DFT results

crystal & system & functional & La Hirshfeld charge [e] & least positive Hirshfeld charge on one ethyl ligand [e] & most positive Hirshfeld charge on one ethyl ligand [e] & Hirshfeld charge of the hydroxo ligand [e] & Hirshfeld spin on La & lowest Hirshfeld spin population on one ethyl ligand \\
\hline
gaseous LaEt2(OH)⁻ & doublet, anion of: diethyl(hydroxo)lanthanum & ωB97X-D3(BJ) & 0.18 & -0.41 & -0.39 & -0.38 & 0.91 & 0.02 \\